a shorted capacitor of polar (Pca21) Hf0.5Zr0.5O2 (001) between Ti-ended TiN(111) electrodes, 8 cation planes thick, ordered alloy, rock-salt TiN strained to fit the film, single domain, polarization counted from cubic fluorite, with Si in place of all the outermost cations at its top interface, polarized away from the top interface, at the interface that the polarization points toward
functional: r2SCAN+rVV10
remark: not checked against measurements; an interface reacted; the film became distorted at an interface; the film reconstructed here
Zr(film)–Ti(electrode) contacts per unit interface area: 13.9 per nm²
minimum Zr(film)–Ti(electrode) interatomic distance d_min: 2.89 Å
average contact length d_avg from zirconium in the film to titanium in the electrode: 3.37 Å